DFT results

We ran r²SCAN on V_In^0 in InAl3As2Sb2 (Cmm2, orthorhombic) (relative to the pure elements, supercell of 32 atoms) and found that its defect formation energy is 3.02 eV. We ran r²SCAN+rVV10 on a neutral Sc vacancy in ScPt2Ag (I4/mmm) (32-atom cell, from the pure elements) and found that its defect formation energy is 4.66 eV. We ran HSE06 on V_Ga^0 (next to 2 N) in Ga4NPAs2 (Amm2, orthorhombic) (relative to the pure elements, supercell of 32 atoms) (remark: doubtful: it includes the strain energy of another functional's geometry) and found that its defect formation energy is 2.56 eV. When a neutral V-on-Ca antisite in Ca2VO3 (Immm) (36-atom cell, from the pure elements) is calculated with LDA (remark: doubtful: it includes the strain energy of another functional's geometry), the defect formation energy is 3.52 eV. When a neutral In-on-Ga antisite (site 1 of 2) in InGaAlSb3 (Pm) (48-atom cell, from the pure elements) is calculated with r²SCAN, the defect formation energy is -0.06 eV. When H_i^0 in Ti6NbMoC4 (R3m, rhombohedral) (relative to the pure elements, supercell of 24 atoms) is calculated with PET-MAD-S 1.6 (machine-learned potential), the defect formation energy is -0.80 eV. When a neutral Sc-on-Sn antisite (site 2 of 2) in ScAgSn2Se4 (P2/m) (32-atom cell, from the pure elements) is calculated with r²SCAN, the defect formation energy is -3.03 eV. When a neutral Ca interstitial in SrCaAuAl (Amm2) (24-atom cell, from the pure elements) is calculated with PBEsol (remark: doubtful), the defect formation energy is 1.50 eV. We ran PET-OMat-S (machine-learned potential) on a neutral Co-on-Sn antisite in Fe2CoSn (F-43m) (32-atom cell, from the pure elements) and found that its defect formation energy is 0.39 eV. When V_Sr^0 in SrPtAl6 (P4/mmm, tetragonal) (relative to the pure elements, supercell of 32 atoms) is calculated with r²SCAN (remark: doubtful), the defect formation energy is 3.04 eV. We ran MACE-MPA-0 (machine-learned potential) on V_Pt^0 (8-fold site) in Y2HfPt3Si4 (P-4m2, tetragonal) (relative to the pure elements, supercell of 30 atoms) and found that its defect formation energy is 3.39 eV. We ran PET-OMat-S (machine-learned potential) on La_Cu^0 (9-fold site) in MgLaCu (P-62m, hexagonal) (relative to the pure elements, supercell of 27 atoms) and found that its defect formation energy is 1.40 eV. When O_i^0 in sodium trithiophosphate (Cmc21, orthorhombic) (relative to the pure elements, supercell of 32 atoms) is calculated with r²SCAN+D3(BJ)-ATM (remark: doubtful: it includes the strain energy of another functional's geometry), the defect formation energy is -1.03 eV. When N_i^0 in B3N2As (P3m1, trigonal) (relative to the pure elements, supercell of 48 atoms) is calculated with r²SCAN+SOC (remark: doubtful: it includes the strain energy of another functional's geometry), the defect formation energy is 1.94 eV. When O_i^0 in YScO2 (R-3m, rhombohedral) (relative to the pure elements, supercell of 28 atoms) is calculated with MACE-MPA-0 (machine-learned potential), the defect formation energy is -6.42 eV. We ran optPBE-vdW on Au_Mg^0 in MgAuF5 (P-1, triclinic) (relative to the pure elements, supercell of 28 atoms) (remark: doubtful: it includes the strain energy of another functional's geometry) and found that its defect formation energy is 9.10 eV. When a neutral Zn-on-Cd antisite (next to 4 Se) in Cd3Zn2SSe4 (Cm) (30-atom cell, from the pure elements) is calculated with r²SCAN, the defect formation energy is -0.24 eV. When a neutral Nb-on-Al antisite (next to 6 Al and 8 Ru) in Nb2Ru7Al5 (P2/m) (28-atom cell, from the pure elements) is calculated with r²SCAN, the defect formation energy is 0.16 eV. We ran SevenNet-0+D3(BJ) (machine-learned potential) on Al_Ga^0 in InGa2AlSb4 (Amm2, orthorhombic) (relative to the pure elements, supercell of 32 atoms) and found that its defect formation energy is -0.03 eV. When V_Te^0 (next to 2 Hf and 1 Ti) in a sheet of Hf2ZrTiTe8 (relative to the pure elements, supercell of 36 atoms) is calculated with r²SCAN, the defect formation energy is 2.29 eV. When V_Ni^0 (site 3 of 3) in Y4Ni3Bi8 (P-4m2, tetragonal) (relative to the pure elements, supercell of 30 atoms) is calculated with r²SCAN+rVV10, the defect formation energy is 0.44 eV. When V_In^0 (site 2 of 2) in Au12AgIn3 (Amm2, orthorhombic) (relative to the pure elements, supercell of 32 atoms) is calculated with r²SCAN+SOC (remark: doubtful: it includes the strain energy of another functional's geometry), the defect formation energy is 1.19 eV. We ran r²SCAN on a neutral Cl vacancy (site 3 of 6) in Li2AgMnCl6 (P1) (30-atom cell, from the pure elements) and found that its defect formation energy is 1.24 eV. We ran r²SCAN on V_Zn^0 in CdZn3Se3Te (R3m, rhombohedral) (relative to the pure elements, supercell of 32 atoms) and found that its defect formation energy is 3.23 eV.